DFT results

Rh2ZnAl [P4/mmm] by PBEsol+DMFT => maximum PM-phase persistent d-shell moment 0.042 μB, maximum equal-time d-shell moment 1.093 μB, quasiparticle mass renormalization 1.103
Ca2Ru2GaSi [P4mm] by PBEsol+DMFT => maximum PM-phase persistent d-shell moment 0.075 μB, maximum equal-time d-shell moment 1.384 μB, quasiparticle mass renormalization 1.081
MnB2 [P63/mmc] by PBEsol+DMFT => maximum PM-phase persistent d-shell moment 0.808 μB, maximum equal-time d-shell moment 2.070 μB, quasiparticle mass renormalization 1.998
PtRuZrSc [F-43m] by PBEsol+DMFT => maximum PM-phase persistent d-shell moment 0.123 μB, maximum equal-time d-shell moment 1.472 μB, quasiparticle mass renormalization 1.063
Mn2Ge [P6_3/mmc], strained +1.5% in shear between [0001] and [11-20] by PBEsol+DMFT => maximum PM-phase persistent d-shell moment 3.241 μB, maximum equal-time d-shell moment 3.462 μB
V6N [P-31m] by PBEsol+DMFT => maximum PM-phase persistent d-shell moment 0.297 μB, maximum equal-time d-shell moment 1.914 μB, quasiparticle mass renormalization 1.388
CdI2-type NiO2, under uniaxial strain of +0.75% in the [1-100] direction by PBEsol+DMFT => maximum PM-phase persistent d-shell moment 0.000 μB, maximum equal-time d-shell moment 1.199 μB
Fe [Fm-3m], at 7.5 GPa by PBEsol+DMFT => maximum PM-phase persistent d-shell moment 0.554 μB, maximum equal-time d-shell moment 1.890 μB, quasiparticle mass renormalization 1.815
NbZr3N2 [Amm2] by PBEsol+DMFT => maximum PM-phase persistent d-shell moment 0.066 μB, maximum equal-time d-shell moment 1.698 μB, quasiparticle mass renormalization 1.039
rock-salt NbC [Fm-3m], +2% biaxial strain in the (110) plane by PBEsol+DMFT => maximum PM-phase persistent d-shell moment 0.072 μB, maximum equal-time d-shell moment 1.656 μB, quasiparticle mass renormalization 1.061
WRu3O8 [Immm] by PBEsol+DMFT => maximum PM-phase persistent d-shell moment 0.476 μB, maximum equal-time d-shell moment 1.539 μB, quasiparticle mass renormalization 1.532
L21 AlCo2Ti by PBEsol+DMFT => maximum PM-phase persistent d-shell moment 0.352 μB, maximum equal-time d-shell moment 1.582 μB, quasiparticle mass renormalization 1.675
Ni2TaGe3 [P4/mmm] by PBEsol+DMFT => maximum PM-phase persistent d-shell moment 0.038 μB, maximum equal-time d-shell moment 0.964 μB, quasiparticle mass renormalization 1.102
MoTaSi2P2 [P4mm] by PBEsol+DMFT => maximum PM-phase persistent d-shell moment 0.122 μB, maximum equal-time d-shell moment 1.716 μB, quasiparticle mass renormalization 1.062
NiSrSiN [P4/nmm], fixed SrNiGeN cell by PBEsol+DMFT => maximum PM-phase persistent d-shell moment 0.019 μB, maximum equal-time d-shell moment 0.700 μB, quasiparticle mass renormalization 1.015
NiPtIrZr [Pmmm] by PBEsol+DMFT => maximum PM-phase persistent d-shell moment 0.220 μB, maximum equal-time d-shell moment 1.049 μB, quasiparticle mass renormalization 1.406
Ni3PtS6 [R3] by PBEsol+DMFT => maximum PM-phase persistent d-shell moment 0.212 μB, maximum equal-time d-shell moment 1.069 μB, quasiparticle mass renormalization 1.271
MoZrW2S8 [P3m1] by PBEsol+DMFT => maximum PM-phase persistent d-shell moment 0.002 μB, maximum equal-time d-shell moment 1.738 μB, quasiparticle mass renormalization 1.002
SnB2TiS6 [R-3] by PBEsol+DMFT => maximum PM-phase persistent d-shell moment 0.067 μB, maximum equal-time d-shell moment 1.436 μB
Ni3IrCo5 [P31m] by PBEsol+DMFT => maximum PM-phase persistent d-shell moment 0.882 μB, maximum equal-time d-shell moment 1.661 μB, quasiparticle mass renormalization 2.157
Co2ZrLaSi2 [P-3m1] by PBEsol+DMFT => maximum PM-phase persistent d-shell moment 0.265 μB, maximum equal-time d-shell moment 1.444 μB, quasiparticle mass renormalization 1.333
Fe10SiGe [C2/m] by PBEsol+DMFT => maximum PM-phase persistent d-shell moment 2.250 μB, maximum equal-time d-shell moment 2.558 μB
PdSrCl6 [R-3m] by PBEsol+DMFT => maximum PM-phase persistent d-shell moment 0.026 μB, maximum equal-time d-shell moment 1.065 μB
Mo3HfCN3 [Amm2] by PBEsol+DMFT => maximum PM-phase persistent d-shell moment 0.124 μB, maximum equal-time d-shell moment 1.691 μB, quasiparticle mass renormalization 1.123
Sn2MoSc3N2 [P3m1] by PBEsol+DMFT => maximum PM-phase persistent d-shell moment 0.120 μB, maximum equal-time d-shell moment 1.740 μB, quasiparticle mass renormalization 1.055
CrAs2 [P63/mmc] by PBEsol+DMFT => maximum PM-phase persistent d-shell moment 0.292 μB, maximum equal-time d-shell moment 2.053 μB, quasiparticle mass renormalization 1.473
VWN2 [P-6] by PBEsol+DMFT => maximum PM-phase persistent d-shell moment 0.167 μB, maximum equal-time d-shell moment 1.707 μB, quasiparticle mass renormalization 1.179
MnCaS2O8 [C2/m] by PBEsol+DMFT => maximum PM-phase persistent d-shell moment 4.871 μB, maximum equal-time d-shell moment 4.884 μB
In2Rh [P4/mmm] by PBEsol+DMFT => maximum PM-phase persistent d-shell moment 0.052 μB, maximum equal-time d-shell moment 1.135 μB, quasiparticle mass renormalization 1.061
TaNbAsP [Pmm2], -3% biaxial strain in the (001) plane by PBEsol+DMFT => maximum PM-phase persistent d-shell moment 0.056 μB, maximum equal-time d-shell moment 1.722 μB, quasiparticle mass renormalization 1.045
TiHfNS [R3m] by PBEsol+DMFT => maximum PM-phase persistent d-shell moment 0.255 μB, maximum equal-time d-shell moment 1.559 μB, quasiparticle mass renormalization 1.237
Ru [R-3m] by PBEsol+DMFT => maximum PM-phase persistent d-shell moment 0.109 μB, maximum equal-time d-shell moment 1.588 μB, quasiparticle mass renormalization 1.189